First-principles data

| Crystal | Symmetry | Case | Method | Remark | ΔEf [eV per atom] |
|---|---|---|---|---|---|
| Al4N2PAs | #8 | - | PBEsol | - | -0.61 |
| RhNi4La2B4 | #69 | - | PBEsol | - | -0.45 |
| PtPdSe3S | P-1 | P-1 order with 42% unlike pairs | MACE-MPA-0 (machine-learned potential) | doubtful: it includes the strain energy of another functional's geometry | -0.30 |
| ZnCo4Zr2Y | #166 | - | r²SCAN | - | -0.16 |
| ZnPt2Ca2 | #71 | - | optB88-vdW | doubtful: it includes the strain energy of another functional's geometry | -0.98 |
| RhIr3CaSr | #166 | R-3m ordered phase, 75% dissimilar pairs | PBEsol | - | -0.31 |
| In3Al3P2As4 | P3m1 | - | r2SCAN+D3(BJ) | doubtful: it includes the strain energy of another functional's geometry | -0.47 |
| TaPt2SSe5 | P3m1 | - | PBEsol | doubtful: it includes the strain energy of another functional's geometry | -0.49 |
| Al4TeSe5 | #5 | - | PBEsol | - | -0.71 |
| Ga2B2N3Sb | #156 | - | rev-vdW-DF2 | - | -0.04 |
| HfSiC2 | P-4m2 | - | PET-MAD-S 1.6 (machine-learned potential) | - | -0.15 |
| SnNiY2O6 | #123 | - | revTPSS | doubtful: it includes the strain energy of another functional's geometry | -2.08 |
| PAs3Te6 | #11 | - | PET-MAD-S 1.6 (machine-learned potential) | - | 0.06 |
| Bi2Ag8Sb | #12 | - | PBEsol | - | 0.13 |
| Pt2NbCd | #123 | - | PET-OMAD-S (machine-learned potential) | - | -0.52 |
| TaPb2LaO6 | #87 | - | HSE06 | doubtful: it includes the strain energy of another functional's geometry | -2.33 |